Calculated properties

According to binary-encounter-Bethe (BEB) theory on G0W0 levels//ωB97X-D3(BJ), gaseous Sn(NHMe)(NEtMe) (name: (ethylmethylamido)(methylamido)tin) (remark: not checked against measurements) has a Maxwell-averaged electron ionisation rate coefficient ⟨σv⟩ at T_e = 2 eV of 1.1e-15 m³/s, a Maxwell-averaged electron ionisation rate coefficient ⟨σv⟩ at T_e = 3 eV of 6.8e-15 m³/s, a Maxwell-averaged electron ionisation rate coefficient ⟨σv⟩ at T_e = 5 eV of 3.7e-14 m³/s and a Maxwell-averaged electron ionisation rate coefficient ⟨σv⟩ at T_e = 10 eV of 1.7e-13 m³/s.

At the binary-encounter-Bethe (BEB) theory on Hartree-Fock orbitals with an ωB97M-V threshold level, gaseous La(NH2)(OEt)2 (name: amidodiethoxolanthanum) (remark: not checked against measurements) shows a Maxwell-averaged electron ionisation rate coefficient ⟨σv⟩ at T_e = 2 eV of 6e-16 m³/s, a Maxwell-averaged electron ionisation rate coefficient ⟨σv⟩ at T_e = 3 eV of 4.5e-15 m³/s, a Maxwell-averaged electron ionisation rate coefficient ⟨σv⟩ at T_e = 5 eV of 2.8e-14 m³/s and a Maxwell-averaged electron ionisation rate coefficient ⟨σv⟩ at T_e = 10 eV of 1.5e-13 m³/s.

According to binary-encounter-Bethe (BEB) theory on G0W0 levels//ωB97X-D3(BJ), gaseous ZnEt(OiPr) (name: ethyl(isopropoxo)zinc) (remark: not checked against measurements) has a Maxwell-averaged electron ionisation rate coefficient ⟨σv⟩ at T_e = 2 eV of 4e-16 m³/s, a Maxwell-averaged electron ionisation rate coefficient ⟨σv⟩ at T_e = 3 eV of 3.4e-15 m³/s, a Maxwell-averaged electron ionisation rate coefficient ⟨σv⟩ at T_e = 5 eV of 2.3e-14 m³/s and a Maxwell-averaged electron ionisation rate coefficient ⟨σv⟩ at T_e = 10 eV of 1.3e-13 m³/s.

According to binary-encounter-Bethe (BEB) theory on G0W0 levels//ωB97X-D3(BJ), gaseous SiMe3(NEt2) (name: (diethylamino)trimethylsilane) (remark: not checked against measurements) has a Maxwell-averaged electron ionisation rate coefficient ⟨σv⟩ at T_e = 2 eV of 6.9e-16 m³/s, a Maxwell-averaged electron ionisation rate coefficient ⟨σv⟩ at T_e = 3 eV of 5.4e-15 m³/s, a Maxwell-averaged electron ionisation rate coefficient ⟨σv⟩ at T_e = 5 eV of 3.6e-14 m³/s and a Maxwell-averaged electron ionisation rate coefficient ⟨σv⟩ at T_e = 10 eV of 1.9e-13 m³/s.

According to binary-encounter-Bethe (BEB) theory on G0W0 levels//ωB97X-D3(BJ), gaseous Ru(CO)2(PF3) (name: dicarbonyl(trifluorophosphine)ruthenium) (remark: not checked against measurements) has a Maxwell-averaged electron ionisation rate coefficient ⟨σv⟩ at T_e = 2 eV of 7.8e-16 m³/s, a Maxwell-averaged electron ionisation rate coefficient ⟨σv⟩ at T_e = 3 eV of 4.7e-15 m³/s, a Maxwell-averaged electron ionisation rate coefficient ⟨σv⟩ at T_e = 5 eV of 2.5e-14 m³/s and a Maxwell-averaged electron ionisation rate coefficient ⟨σv⟩ at T_e = 10 eV of 1.2e-13 m³/s.

According to binary-encounter-Bethe (BEB) theory on G0W0 levels//ωB97X-D3(BJ), gaseous OPh (name: phenoxyl radical) (remark: not checked against measurements) has a Maxwell-averaged electron ionisation rate coefficient ⟨σv⟩ at T_e = 2 eV of 3.7e-16 m³/s, a Maxwell-averaged electron ionisation rate coefficient ⟨σv⟩ at T_e = 3 eV of 2.8e-15 m³/s, a Maxwell-averaged electron ionisation rate coefficient ⟨σv⟩ at T_e = 5 eV of 1.8e-14 m³/s and a Maxwell-averaged electron ionisation rate coefficient ⟨σv⟩ at T_e = 10 eV of 9.7e-14 m³/s.

At the binary-encounter-Bethe (BEB) theory on G0W0 levels//ωB97X-D3(BJ) level, gaseous Co(NH2)2 (name: diamidocobalt) (remark: not checked against measurements) shows a Maxwell-averaged electron ionisation rate coefficient ⟨σv⟩ at T_e = 2 eV of 4.4e-16 m³/s, a Maxwell-averaged electron ionisation rate coefficient ⟨σv⟩ at T_e = 3 eV of 2.9e-15 m³/s, a Maxwell-averaged electron ionisation rate coefficient ⟨σv⟩ at T_e = 5 eV of 1.6e-14 m³/s and a Maxwell-averaged electron ionisation rate coefficient ⟨σv⟩ at T_e = 10 eV of 7.3e-14 m³/s.

At the binary-encounter-Bethe (BEB) theory on G0W0 levels//ωB97X-D3(BJ) level, gaseous WMe6 (name: hexamethyltungsten) (remark: not checked against measurements) shows a Maxwell-averaged electron ionisation rate coefficient ⟨σv⟩ at T_e = 2 eV of 8.5e-16 m³/s, a Maxwell-averaged electron ionisation rate coefficient ⟨σv⟩ at T_e = 3 eV of 6.6e-15 m³/s, a Maxwell-averaged electron ionisation rate coefficient ⟨σv⟩ at T_e = 5 eV of 4.1e-14 m³/s and a Maxwell-averaged electron ionisation rate coefficient ⟨σv⟩ at T_e = 10 eV of 2e-13 m³/s.

At the binary-encounter-Bethe (BEB) theory on G0W0 levels//ωB97X-D3(BJ) level, gaseous SnH2(OMe) (name: dihydrido(methoxo)tin) (remark: not checked against measurements) shows a Maxwell-averaged electron ionisation rate coefficient ⟨σv⟩ at T_e = 2 eV of 3.8e-16 m³/s, a Maxwell-averaged electron ionisation rate coefficient ⟨σv⟩ at T_e = 3 eV of 2.7e-15 m³/s, a Maxwell-averaged electron ionisation rate coefficient ⟨σv⟩ at T_e = 5 eV of 1.6e-14 m³/s and a Maxwell-averaged electron ionisation rate coefficient ⟨σv⟩ at T_e = 10 eV of 7.6e-14 m³/s.

According to binary-encounter-Bethe (BEB) theory on G0W0 levels//ωB97X-D3(BJ), gaseous GaCl3(NMe3) (name: trichloro(trimethylamine)gallium) (remark: not checked against measurements) has a Maxwell-averaged electron ionisation rate coefficient ⟨σv⟩ at T_e = 2 eV of 4.2e-16 m³/s, a Maxwell-averaged electron ionisation rate coefficient ⟨σv⟩ at T_e = 3 eV of 4.1e-15 m³/s, a Maxwell-averaged electron ionisation rate coefficient ⟨σv⟩ at T_e = 5 eV of 2.9e-14 m³/s and a Maxwell-averaged electron ionisation rate coefficient ⟨σv⟩ at T_e = 10 eV of 1.6e-13 m³/s.

According to binary-encounter-Bethe (BEB) theory on Hartree-Fock orbitals with an ωB97M-V threshold, gaseous SbCl3(py) (name: trichloro(pyridine)antimony) (remark: not checked against measurements) has a Maxwell-averaged electron ionisation rate coefficient ⟨σv⟩ at T_e = 2 eV of 6e-16 m³/s, a Maxwell-averaged electron ionisation rate coefficient ⟨σv⟩ at T_e = 3 eV of 5e-15 m³/s, a Maxwell-averaged electron ionisation rate coefficient ⟨σv⟩ at T_e = 5 eV of 3.3e-14 m³/s and a Maxwell-averaged electron ionisation rate coefficient ⟨σv⟩ at T_e = 10 eV of 1.7e-13 m³/s.